Compound & Space group & Case & Theory & Specific surface energy [J m⁻²] \\
\hline
tetragonal IrAl$_{3}$ (100) surface & No. 136 & 16.3 Å slab & MACE-MPA-0 (machine-learned potential) & 1.76 \\